DFT results

At the PBEsol level, rhombohedral Pt3Al (R-3m) shows an atomic volume of 15 A^3/atom.

At the PBEsol level, V2AlC MAX phase (P63/mmc) (-3% uniaxial strain along [11-20]) shows an atomic volume of 11 A^3/atom.